DFT results

Within RPBE//r2SCAN+rVV10, the etch step (*N)2(*NH)Si(NH2) + HF(g) → (*N)2(*NH)SiF + NH3(g) (HF replacing NH2, with a neighbouring group of the surface as the proton's relay) on β-Si3N4(0001) terminated with 6.0 NH2/nm² and 6.0 NH/nm² (surface area of 1.50 nm² per cell) (remark: not checked against measurements) is found to have an adsorption energy before reaction (negative if bound) of -0.50 eV, a reaction energy (from the separated reactants to the separated products) of -1.13 eV, a reaction energy (from the separated reactants to the adsorbed products, before desorption) of -1.14 eV and a desorption energy of the gaseous product of 0.01 eV.

Within rev-vdW-DF2//r2SCAN+rVV10, the reaction Si-H* + Zr(NMe2)4 → Si-Zr(NMe2)3* + HNMe2 (ligand exchange on a hydrogen-ended surface) on Si(100)-(2×1):H, one H per surface dimer atom (A = 1.18 nm² per surface cell) (remark: not checked against measurements) is found to have an adsorption energy before reaction (negative if bound) of -0.63 eV, a reaction energy (from the separated reactants to the separated products) of -0.21 eV, a reaction energy (from the separated reactants to the adsorbed products, before desorption) of -0.66 eV and a desorption energy of the gaseous product of 0.44 eV.

The ligand transfer O* + SO2Cl2 → O-SO2Cl* + Cl*, which hands Cl to a top Al atom (originally bonded to 3 O) on a-Al2O3 surface, no adsorbates (surface area of 1.11 nm² per cell) was studied in r2SCAN+rVV10 (remark: not checked against measurements; one patch of a glass that a learned potential made), where its adsorption energy before reaction (negative if bound) equals -0.96 eV, its reaction energy (from the separated reactants to the product) equals -2.74 eV and its reaction energy (from the separated reactants to the product, at the best site found) equals -2.82 eV.

Within r2SCAN+rVV10, the etch step (*NH)2(*O)SiF + H(g) → (*NH)(*O)SiHF + *NH• (H• breaking the Si-N back bond, from the Si side; NH in place of two of the site's O neighbours) on hydroxylated α-cristobalite SiO2(101) with 4.9 single silanols per nm² (surface area of 1.63 nm² per cell) (remark: not checked against measurements) is found to have an adsorption energy before reaction (negative if bound) of -0.09 eV.

The reaction Hf(NMe2)4 → Hf(NMe2)3* + NMe2* (dissociative adsorption) on bare GaN(10-10) (0.99 nm² cell) was studied in r2SCAN+rVV10 (remark: not checked against measurements), where its adsorption energy before reaction (negative if bound) equals -4.74 eV and its reaction energy (from the separated reactants to the product, at the best site found) equals -4.87 eV.

The reaction SiHCl3(g) → SiHCl2* + Cl* (dissociative adsorption; the two halves go to the two atoms of one dimer) at whichever two nearby dimer atoms give the lowest path (bare Ge and bare Ge) on clean Si(001)-2×1 whose outermost atomic layer is Ge (A = 2.36 nm² per surface cell) was studied in r2SCAN+rVV10 (remark: not checked against measurements), where its adsorption energy before reaction (negative if bound) equals -0.42 eV and its reaction energy (from the separated reactants to the product) equals -1.66 eV.

Within r2SCAN+rVV10, the reaction O-H* + Hf(NMe2)4 → O-Hf(NMe2)3* + HNMe2 (first ligand exchange) on amorphous InGaZnO4 with 6.9 OH per nm² (1.16 nm² cell) (remark: not checked against measurements; a more strongly bound state lies off this path; one patch of a glass that a learned potential made) is found to have an adsorption energy before reaction (negative if bound) of -2.12 eV.

The etch step PF3(g) → F (on 1 Ti) + PF2 (on 1 O and 1 Ti) (PF3 breaking its P-F bond) on pristine rutile TiO2(110) (surface area of 1.15 nm² per cell) was studied in RPBE//r2SCAN+rVV10 (remark: not checked against measurements; sensitive to the slab's thickness), where its adsorption energy before reaction (negative if bound) equals 0.28 eV and its reaction energy (from the separated reactants to the product) equals -0.54 eV.

Within r2SCAN+rVV10, the reaction Si3H8(g) + H* → SiH3* + Si2H6(g) (exchange with a surface group; the two bonds swap partners) at a surface Ge atom on H-covered Ge(111) (1.25 nm² cell) (remark: not checked against measurements) is found to have an adsorption energy before reaction (negative if bound) of -0.29 eV, a reaction energy (from the separated reactants to the separated products) of -0.34 eV, a reaction energy (from the separated reactants to the adsorbed products, before desorption) of -0.57 eV and a desorption energy of the gaseous product of 0.22 eV.

The reaction O-Hf(NMe2)3* + H2O → O-Hf(NMe2)2(OH)* + HNMe2 (co-reactant's ligand exchange; following O-H* + Hf(NMe2)4 → O-Hf(NMe2)3* + HNMe2; the grafted Hf is bonded to one O and two OH of the surface) on hydroxylated (0001) surface of hexagonal La2O3 with 10.0 OH groups per nm² (A = 1.20 nm² per surface cell) was studied in ωB97M-V//r2SCAN+rVV10 (remark: not checked against measurements), where its adsorption energy before reaction (negative if bound) equals -0.87 eV, its reaction energy (from the separated reactants to the separated products) equals -0.67 eV, its reaction energy (from the separated reactants to the adsorbed products, before desorption) equals -0.77 eV and its desorption energy of the gaseous product equals 0.09 eV.

Within HSE06-D3(BJ)//r2SCAN+rVV10, the reaction O-ZnEt* + H2O → O-Zn(OH)* + C2H6 (co-reactant's ligand exchange; following O-H* + ZnEt2 → O-ZnEt* + C2H6; the grafted Zn is bonded to one O and one OH of the surface) on bixbyite-structure In2O3(111) surface hydroxylated with 3.4 bridge-bonded OH per nm² (A = 1.78 nm² per surface cell) (remark: not checked against measurements) is found to have an adsorption energy before reaction (negative if bound) of -1.02 eV, a reaction energy (from the separated reactants to the separated products) of -0.28 eV, a reaction energy (from the separated reactants to the separated products, at the best site found) of -0.59 eV, a reaction energy (from the separated reactants to the adsorbed products, before desorption) of -0.69 eV and a desorption energy of the gaseous product of 0.41 eV.

The reaction O-H* + Zr(NMe2)4 → O-Zr(NMe2)3* + HNMe2 (first ligand exchange) on amorphous Ta2O5 with 4.7 OH per nm² (1.27 nm² cell) was studied in ωB97M-V//r2SCAN+rVV10 (remark: not checked against measurements; one patch of a glass that a learned potential made), where its adsorption energy before reaction (negative if bound) equals -1.61 eV and its reaction energy (from the separated reactants to the adsorbed products, before desorption) equals -2.21 eV.

Within r2SCAN+rVV10, the reaction PH3(g) + CH3* → PH2* + CH4(g) (exchange with a surface group; the molecule's H atom bonds to the surface group's C atom, and the rest of the molecule stays on the surface) at a surface Ga atom on otherwise bare GaP(001)(2×4) mixed-dimer surface (P-H at a neighbouring site, 2.36 nm² periodic surface cell) (remark: not checked against measurements) is found to have an adsorption energy before reaction (negative if bound) of -0.67 eV, a reaction energy (from the separated reactants to the separated products) of -0.87 eV, a reaction energy (from the separated reactants to the adsorbed products, before desorption) of -1.00 eV and a desorption energy of the gaseous product of 0.13 eV.

The ligand transfer O* + TiF4 → O-TiF3* + F*, which hands F to a top Mo atom (originally bonded to 6 O) on bare alpha-MoO3(010) (surface area of 1.29 nm² per cell) was studied in HSE06-D3(BJ)//r2SCAN+rVV10 (remark: not checked against measurements; the slab may be too thin), where its adsorption energy before reaction (negative if bound) equals -0.41 eV and its reaction energy (from the separated reactants to the product) equals 0.58 eV.

The reaction Hf(NEtMe)4 → Hf(NEtMe)3* + NEtMe* (dissociative adsorption) on bare wurtzite ZnO(10-10) (1.34 nm² cell) was studied in HSE06-D3(BJ)//r2SCAN+rVV10 (remark: not checked against measurements), where its adsorption energy before reaction (negative if bound) equals -3.97 eV and its reaction energy (from the separated reactants to the product, at the best site found) equals -4.34 eV.

Within r2SCAN+rVV10, the reaction Ge2H6(g) + H* → GeH3* + GeH4(g) (exchange with a surface group; the two bonds swap partners) at a surface Si atom on H-covered Si(001)-2×1, with one P atom just under the site (2.36 nm² cell) (remark: not checked against measurements) is found to have an adsorption energy before reaction (negative if bound) of -0.33 eV, a reaction energy (from the separated reactants to the separated products) of -0.14 eV, a reaction energy (from the separated reactants to the adsorbed products, before desorption) of -0.35 eV and a desorption energy of the gaseous product of 0.21 eV.

The reaction Zn(CH3)2(g) → ZnCH3* + CH3* (dissociative adsorption; ZnCH3 goes to the P atom and CH3 to the In atom) at the two atoms of one dimer (bare In and bare P) on clean InP(001)-(2×4) in the mixed-dimer model (A = 2.77 nm² per surface cell) was studied in RPBE//r2SCAN+rVV10 (remark: not checked against measurements), where its adsorption energy before reaction (negative if bound) equals 0.23 eV and its reaction energy (from the separated reactants to the product) equals -0.59 eV.